First-principles data

crystal, symmetry, system, method, lowest q = 0 optical phonon frequency ν_opt (minus sign if imaginary) [cm-1]
TiAl2, Cmmm, -2% biaxial strain in the (100) plane, EAM (force field), 193.7
Ag₂CdGeS₄, "I4̄, #82", -, LDA, 27.32
ZrOsIrAl, F-43m, -, PET-OMAD-S (machine-learned potential), 167.9
SrMg₂Cu₂, "I4/mmm, #139", -, HSE, 100.5